{"compound": "ScWF6", "space_group": "Fm-3m, cubic", "system": "neutral lithium at an interstitial site (Li_i), supercell size: 32 atoms", "method": "DFT (PBEsol)", "mean density of states in a window of roughly ±0.4 eV centred on EF [states/eV per atom]": 0.876}
{"compound": "SrZnO2", "space_group": "R-3m, rhombohedral", "system": "sulfur substitutional on oxygen (S_O), 1 of 14 replaced", "method": "DFT (PBEsol)", "ΔE_sub [eV]": 1.99}